DFT results

TaCl₄(ads) → TaCl₃(ads) + Cl(ads) on Si-terminated TaSi₂(101̄2) | harmonic transition-state theory on rev-vdW-DF2 (remark: this method missed its lab check on barriers) | log10 of the forward rate constant in s⁻¹ (200 °C) 12.3 | log10 of the forward rate constant in s⁻¹ (300 °C) 12.3 | log10 of the forward rate constant in s⁻¹ (400 °C) 12.3
the reaction Mo(NH)(OH)* → Mo(H2O)N* on Mo/N-terminated β-Mo2N(001) | harmonic transition-state theory on rev-vdW-DF2 (remark: this method missed its lab check on barriers) | log10 of the forward rate constant in s⁻¹ (200 °C) -9.7 | log10 of the forward rate constant in s⁻¹ (300 °C) -5.7 | log10 of the forward rate constant in s⁻¹ (400 °C) -2.8 | log10 of the backward rate constant in s⁻¹ (300 °C) 6.5
Si₃H₈* -> SiH₃SiHSiH₃* + H* on δ-Ni₂Si(100) with Ni termination, in the b < a < c setting | harmonic transition-state theory on rev-vdW-DF2 (remark: this method missed its lab check on barriers; an adsorbate has partly split; the barrier may be too low, as DFT didn't follow the whole path; it probably has a faster way to split) | log10 of the forward rate constant in s⁻¹ (200 °C) 8.8 | log10 of the forward rate constant in s⁻¹ (300 °C) 9.7 | log10 of the forward rate constant in s⁻¹ (400 °C) 10.3
dissociation of cyclo[CH(O)CHCH₂CH₂CHCH]* into chd* and O* on the Rh(211) surface, chd: 1,3-cyclohexadiene | harmonic transition-state theory on r2SCAN+rVV10//rev-vdW-DF2 (remark: the same calculation in rev-vdW-DF2 missed its lab check on barriers; the slab's lower magnetic state isn't used) | log10 of the forward rate constant in s⁻¹ (200 °C) 8.4 | log10 of the forward rate constant in s⁻¹ (300 °C) 9.2 | log10 of the forward rate constant in s⁻¹ (400 °C) 9.8 | log10 of the backward rate constant in s⁻¹ (300 °C, per site at unit coverages) -4.0
dissociation of IrO(chd)* into IrO* and chd* on Ir(111), chd: 1,3-cyclohexadiene | harmonic transition-state theory on rev-vdW-DF2 (remark: this method missed its lab check on barriers) | log10 of the forward rate constant in s⁻¹ (200 °C) -2.4 | log10 of the forward rate constant in s⁻¹ (300 °C) 0.2 | log10 of the forward rate constant in s⁻¹ (400 °C) 2.0 | log10 of the backward rate constant in s⁻¹ (300 °C, per site at unit coverages) -6.0
the reaction CH3CHCHC* → CH2CHCHC* + H* on Si-terminated C54-TiSi2(111) | harmonic transition-state theory on optB88-vdW//rev-vdW-DF2 (remark: the same calculation in rev-vdW-DF2 missed its lab check on barriers; the surface itself rearranges) | log10 of the forward rate constant in s⁻¹ (200 °C) 1.6 | log10 of the forward rate constant in s⁻¹ (300 °C) 3.6 | log10 of the forward rate constant in s⁻¹ (400 °C) 5.0 | log10 of the backward rate constant in s⁻¹ (300 °C, per site at unit coverages) 4.5
surface reaction CH₃N(C)CH₂CCH₂(ads) + O(ads) → CH₃N(C)CH₂CCH(ads) + OH(ads) on Ni(111) | harmonic transition-state theory on rev-vdW-DF2 (remark: this method missed its lab check on barriers) | log10 of the forward rate constant in s⁻¹ (200 °C, per site at unit coverages) 4.7 | log10 of the forward rate constant in s⁻¹ (300 °C, per site at unit coverages) 6.2 | log10 of the forward rate constant in s⁻¹ (400 °C, per site at unit coverages) 7.3 | log10 of the backward rate constant in s⁻¹ (300 °C, per site at unit coverages) 1.3
reaction Ru(acac)* + O* → Ru* + CH3C(O)2CHC(CH3)O* on Ru(10-15), acac: acetylacetonate | harmonic transition-state theory on rev-vdW-DF2 (remark: this method missed its lab check on barriers; a much lower path may exist) | log10 of the forward rate constant in s⁻¹ (200 °C, per site at unit coverages) -13.3 | log10 of the forward rate constant in s⁻¹ (300 °C, per site at unit coverages) -8.7 | log10 of the forward rate constant in s⁻¹ (400 °C, per site at unit coverages) -5.5 | log10 of the backward rate constant in s⁻¹ (300 °C, per site at unit coverages) 0.0
reaction Al(CH3CH(CH2)CH3)3* → Al(CH3CH(CH2)CH3)2* + CH3CH(CH2)CH3* on Al-terminated θ-CuAl2(001) precovered with 2.7 CH3CH(CH2)CH3 per nm², periodic surface cell of 1.83 square nanometres | harmonic transition-state theory on rev-vdW-DF2 (remark: this method missed its lab check on clean surfaces' barriers; the layer rearranges into a higher form than its reference, and a lower one may exist; it may split as it lands; the search may have missed a lower arrangement of the layer; no saddle, as the path falls straight to the products; may be too fast, as any rise to the separated fragments isn't counted) | log10 of the forward rate constant in s⁻¹ (200 °C) 10.4 | log10 of the forward rate constant in s⁻¹ (300 °C) 10.8 | log10 of the forward rate constant in s⁻¹ (400 °C) 11.1
the reaction MoO(OH)* + H* → MoO* + H2O* on Si-terminated tetragonal MoSi2(112) | harmonic transition-state theory on RPBE//rev-vdW-DF2 (remark: the saddle is only one stage's, and another may be higher; DFT didn't follow the whole path) | log10 of the forward rate constant in s⁻¹ (200 °C, per site at unit coverages) -4.4 | log10 of the forward rate constant in s⁻¹ (300 °C, per site at unit coverages) -1.4 | log10 of the forward rate constant in s⁻¹ (400 °C, per site at unit coverages) 0.7 | log10 of the backward rate constant in s⁻¹ (300 °C, per site at unit coverages) 8.3
loss of one ligand from Al(CH₃CH(CH₂)CH₃)3* to form Al(CH₃CH(CH₂)CH₃)2* and CH₃CH(CH₂)CH₃* on aluminum/nickel-terminated NiAl(110) | harmonic transition-state theory on rev-vdW-DF2 (remark: this method missed its lab check on barriers) | log10 of the forward rate constant in s⁻¹ (200 °C) 11.7 | log10 of the forward rate constant in s⁻¹ (300 °C) 11.8 | log10 of the forward rate constant in s⁻¹ (400 °C) 11.9 | log10 of the backward rate constant in s⁻¹ (300 °C, per site at unit coverages) 8.0 | log10 of the reaction probability per collision from the gas (300 °C) 0.0
dissociation of adsorbed CH₃NC(CH₃)NCH into adsorbed CH₃NC(CH₃)NC and H on the Co/Si-terminated CoSi(100) surface | harmonic transition-state theory on RPBE//rev-vdW-DF2 (remark: the saddle has no imaginary mode on a rigid slab; a much lower path may exist) | log10 of the forward rate constant in s⁻¹ (200 °C) 1.8 | log10 of the forward rate constant in s⁻¹ (300 °C) 3.7 | log10 of the forward rate constant in s⁻¹ (400 °C) 5.1 | log10 of the backward rate constant in s⁻¹ (300 °C, per site at unit coverages) 6.7
the reaction SiHF3* → SiHF2* + F* on Si-terminated CoSi2(111) | harmonic transition-state theory on RPBE//rev-vdW-DF2 | log10 of the forward rate constant in s⁻¹ (200 °C) -1.0 | log10 of the forward rate constant in s⁻¹ (300 °C) 1.2 | log10 of the forward rate constant in s⁻¹ (400 °C) 2.8 | log10 of the backward rate constant in s⁻¹ (300 °C, per site at unit coverages) 1.9 | log10 of the reaction probability per collision from the gas (300 °C) -14.9
reaction Ti(CH3CH(CH2)CH3)(N(CH3)2)2Cl* → Ti(N(CH3)2)2Cl* + CH3CH(CH2)CH3* on Al-terminated γ-TiAl(110) | harmonic transition-state theory on r2SCAN+rVV10//rev-vdW-DF2 (remark: the same calculation in rev-vdW-DF2 missed its lab check on barriers; the energy of spin polarization is rev-vdW-DF2's; the program warned about an electronic state; the slab's lower magnetic state isn't used) | log10 of the forward rate constant in s⁻¹ (200 °C) 7.8 | log10 of the forward rate constant in s⁻¹ (300 °C) 8.8 | log10 of the forward rate constant in s⁻¹ (400 °C) 9.5 | log10 of the backward rate constant in s⁻¹ (300 °C, per site at unit coverages) 4.2
bond scission of adsorbed BHN(CH₃)₂ that gives BN(CH₃)₂* and H* on tungsten (110) | harmonic transition-state theory on rev-vdW-DF2 (remark: this method missed its lab check on barriers) | log10 of the forward rate constant in s⁻¹ (200 °C) 9.9 | log10 of the forward rate constant in s⁻¹ (300 °C) 10.5 | log10 of the forward rate constant in s⁻¹ (400 °C) 11.0 | log10 of the backward rate constant in s⁻¹ (300 °C, per site at unit coverages) 9.3
bond scission of adsorbed AlHF₂ that gives AlHF* and F* on molybdenum (110) | harmonic transition-state theory on optB88-vdW//rev-vdW-DF2 (remark: the same calculation in rev-vdW-DF2 missed its lab check on barriers; a bond is so stretched that an adsorbate may be little more than its pieces) | log10 of the forward rate constant in s⁻¹ (200 °C) 6.9 | log10 of the forward rate constant in s⁻¹ (300 °C) 8.0 | log10 of the forward rate constant in s⁻¹ (400 °C) 8.7
surface reaction CH₃N* → CH₃* + N* on the Si-terminated IrSi(011) surface (axes b < a < c) | harmonic transition-state theory on RPBE//rev-vdW-DF2 | log10 of the forward rate constant in s⁻¹ (200 °C) -8.8 | log10 of the forward rate constant in s⁻¹ (300 °C) -4.9 | log10 of the forward rate constant in s⁻¹ (400 °C) -2.2 | log10 of the backward rate constant in s⁻¹ (300 °C, per site at unit coverages) -6.7
the reaction Pt(CH3C(O)CHC(CH2)O)* → Pt* + CH3C(O)CHC(CH2)O* on Si-terminated PtSi(011) (axes b < a < c) | harmonic transition-state theory on optB88-vdW//rev-vdW-DF2 (remark: the same calculation in rev-vdW-DF2 missed its lab check on barriers) | log10 of the forward rate constant in s⁻¹ (200 °C) 9.7 | log10 of the forward rate constant in s⁻¹ (300 °C) 10.2 | log10 of the forward rate constant in s⁻¹ (400 °C) 10.5 | log10 of the backward rate constant in s⁻¹ (300 °C, per site at unit coverages) 9.4
conversion of adsorbed cyclic CCCHCHCH into adsorbed CCHCHCHC on Al₃Ta(110) with Al termination | harmonic transition-state theory on RPBE//rev-vdW-DF2 | log10 of the forward rate constant in s⁻¹ (200 °C) 4.6 | log10 of the forward rate constant in s⁻¹ (300 °C) 6.1 | log10 of the forward rate constant in s⁻¹ (400 °C) 7.2 | log10 of the backward rate constant in s⁻¹ (300 °C) 8.7
reaction HCl* → Cl* + H* on Ni/Si-terminated NiSi(111) precovered with 3.5 Cl per nm², periodic surface cell of 1.16 square nanometres | harmonic transition-state theory on rev-vdW-DF2 (remark: this method missed its lab check on clean surfaces' barriers) | log10 of the forward rate constant in s⁻¹ (200 °C) 9.2 | log10 of the forward rate constant in s⁻¹ (300 °C) 9.7 | log10 of the forward rate constant in s⁻¹ (400 °C) 10.0 | log10 of the reaction probability per collision from the gas (300 °C, if the layer doesn't block it) -2.5
reaction W((CH3)3CN)(N(CH3)2)2* → W((CH3)3CN)(N(CH3)2)* + N(CH3)2* on Si-terminated tetragonal WSi2(112) | harmonic transition-state theory on RPBE//rev-vdW-DF2 (remark: the barrier may be too low, as DFT didn't follow the whole path) | log10 of the forward rate constant in s⁻¹ (200 °C) 12.7 | log10 of the forward rate constant in s⁻¹ (300 °C) 12.8 | log10 of the forward rate constant in s⁻¹ (400 °C) 12.8 | log10 of the backward rate constant in s⁻¹ (300 °C, per site at unit coverages) 1.2
Cu(acac)2* → Cu(acac)* + acac* on Cu(111), acac: acetylacetonate | harmonic transition-state theory on RPBE//rev-vdW-DF2 (remark: the reactant is unbound in this method, so this means little) | log10 of the forward rate constant in s⁻¹ (200 °C) 13.0 | log10 of the forward rate constant in s⁻¹ (300 °C) 13.1 | log10 of the forward rate constant in s⁻¹ (400 °C) 13.1
reaction Ru(Cp)* → Ru(cyclo[CCHCHCHCH])* + H* on Al-terminated RuAl(100) | harmonic transition-state theory on RPBE//rev-vdW-DF2 | log10 of the forward rate constant in s⁻¹ (200 °C) -12.2 | log10 of the forward rate constant in s⁻¹ (300 °C) -7.9 | log10 of the forward rate constant in s⁻¹ (400 °C) -4.8 | log10 of the backward rate constant in s⁻¹ (300 °C, per site at unit coverages) 1.6
the reaction Al(CH2CHCH2)(C2H5)* → Al(CH2CHCH2)* + C2H5* on Al/Co-terminated CoAl(110) | harmonic transition-state theory on RPBE//rev-vdW-DF2 | log10 of the forward rate constant in s⁻¹ (200 °C) -0.3 | log10 of the forward rate constant in s⁻¹ (300 °C) 1.9 | log10 of the forward rate constant in s⁻¹ (400 °C) 3.4 | log10 of the backward rate constant in s⁻¹ (300 °C, per site at unit coverages) 6.5